Calculated properties

* Sr2ZrHfO6 (C2/m): SevenNet-0 (machine-learned potential) (remark: without LO-TO splitting) highest optical phonon frequency at Γ 774 cm^-1
* AgCrS2 (silver chromium disulfide) (R3m), -2% (0001) biaxial strain: PBEsol ε_zz (z normal to the (0001) plane) 1.619 %
* Zn2SSe (P-4m2): r2SCAN calculated minimum vertical band gap 2.196 eV
* TaSi4C5 (R3m): PET-OMat-S (machine-learned potential) (remark: without LO-TO splitting) highest optical phonon frequency at Γ 844 cm^-1
* half-Heusler YPdBi (F-43m): PBE (remark: without LO-TO splitting) highest optical phonon frequency at Γ 153 cm^-1
* HfFe2C (Fm-3m): MACE-MPA-0 (machine-learned potential) ΔH_f 0.81 eV per atom
* Co2Pd3Si10 (I4/mmm): r2SCAN volume 14.4 Å³ per atom
* LuTaO4 (lutetium tantalate) (P-4m2), pressure: 3 GPa: PBE dilatation ΔV/V -1.668 %